Simulation summary

ωB97X-D3(BJ) predicts that the transition state of the gas-phase ligand exchange TaBr5 + Al(N(CH3)2)3 → Ta(N(CH3)2)Br4 + Al(N(CH3)2)2Br (singlet PES, step 2/2) has a Ta–Br distance (bond broken in the reaction) of 2.74 Å, a Mayer bond order of the Ta–Br bond broken in the reaction of 0.62, an Al–N distance (bond broken in the reaction) of 1.96 Å, a Mayer bond order of the Al–N bond broken in the reaction of 0.56, a Ta–N separation for the bond created by the reaction of 2.15 Å and a Mayer bond order for the tantalum–nitrogen bond established in the course of the reaction of 0.76.

ωB97X-D3(BJ) predicts that the exit-channel complex of the gas-phase Ta(CH$_3$)$_2$Br$_3$ + Al(CH$_3$)$_3$ → Ta(CH$_3$)$_3$Br$_2$ + Al(CH$_3$)$_2$Br ligand exchange (in the singlet electronic state) has a Ta–Br distance (bond broken in the reaction) of 2.85 Å, a Mayer bond order of the Ta–Br bond broken in the reaction of 0.45, an Al–C distance (bond broken in the reaction) of 3.65 Å, a Mayer bond order of the Al–C bond broken in the reaction of 0.00, a Ta–C separation for the bond created by the reaction of 2.14 Å and a Mayer bond order for the tantalum–carbon bond established in the course of the reaction of 1.16.

ωB97X-D3(BJ) gives the first-order saddle point on the gas-phase protolysis pathway from TaBr$_3$Cl$_2$ + HCl to TaBr$_2$Cl$_3$ + HBr (on the singlet surface) a length of the breaking Ta–Br bond of 2.73 Å, a breaking-bond Ta-Br MBO of 0.58, a length of the breaking H–Cl bond of 1.59 Å, a breaking-bond H-Cl MBO of 0.41, a Ta···Cl separation in the nascent bond of 2.54 Å and a BO_Mayer(Ta–Cl) of the forming bond of 0.64.